Simulation summary

| formula | case | theory | remark | result |
|---|---|---|---|---|
| outdiffusion of atomic nitrogen at the nickel/silicon-terminated NiSi(010) surface | axes b < a < c, the most weakly bound atom of an adsorbed layer of 10.4 N atoms/nm² (6 per cell), with the others left on the surface, from its most stable site up to 2.15 Å deep to that on the surface | r²SCAN+rVV10 + harmonic transition-state theory on rescaled rev-vdW-DF2 geometries and vibrations | not checked against measurements; a host atom moved far off its site; metastable, as a structure with a displaced host atom lies lower; a lower route may have been missed; a lower minimum on the inner side makes the barrier from there higher; the saddle leads to a state with a displaced host atom | decadic logarithm of the 200 °C rate coefficient in s⁻¹ 3.3; decadic logarithm of the 300 °C rate coefficient in s⁻¹ 5.0; decadic logarithm of the 400 °C rate coefficient in s⁻¹ 6.2 |
| rock salt ZnO with Li on 16.7% of the cation sites and Y on 16.7% of the cation sites | stress-free, one quasi-random Zn32Li8Y8O48 cell | DFT-PBEsol | the same calculation in r2SCAN+rVV10 missed its lab check | energy relative to the wurtzite phase 46.9 meV per formula unit |